cubic ZrMnCu₄ (space group F4̄3m, cubic) / PBEsol / Voigt–Reuss–Hill shear modulus: 63.05 GPa / VRH-averaged elastic modulus E: 165.4 GPa / c11: 221.6 GPa / c12: 108.5 GPa / c44: 67.79 GPa / highest zone-center phonon frequency of the computed cell: 345.1 cm⁻¹
tetragonal Ag₂Sn (space group I4/mmm, tetragonal), (100) slab, d_slab = 9.1 Å / r²SCAN / density of states N(E) averaged over approximately E_F ± 0.2 eV: 0.304 states/eV per atom
tetragonal Ni₈Au (space group I4/mmm, tetragonal) / mBEEF / density of states N(E) averaged over approximately E_F ± 0.4 eV: 1.107 states/eV per atom / spin polarization near the Fermi level: -74.02 % / maximum site-projected spin moment: 0.796 μB
orthorhombic RuNi₃Si₈ (space group Fmmm, orthorhombic), gallium replacing silicon (GaSi), 1 out of 16 / PBEsol / density of states N(E) averaged over approximately E_F ± 0.4 eV: 0.263 states/eV per atom